Calculated properties

[GGA-PBEsol] Ga2Al3As5 (Cm): B0 = 72 GPa
[rVV10] V3CrSe8 (P-3m1) (remark: doubtful): B0 = 36 GPa